Computed values

1. trigonal Zr4SnSe5Te5 (space group P3m1), neutral Sn on the Te site (site 4 of 5), 45-atom cell: MVS electronic DOS in a window of about ±0.4 eV centered on the Fermi energy 0.256 states/eV per atom
2. orthorhombic BaCaCdPAs(010) surface (space group Cmc21), 8.6 Å film: BEEF-vdW ionisation energy 2.73 eV
3. monoclinic SnGeHf2Br12 (space group C2/m): sX-LDA (remark: doubtful: it includes the strain energy of another functional's geometry) mixing enthalpy with respect to C2/m SnHfBr6 and C2/m GeHfBr6 1.077 meV per atom
4. rhombohedral Y6BiO12 (space group R-3): mBEEF electronic DOS in a window of about ±0.4 eV centered on the Fermi energy 0.587 states/eV per atom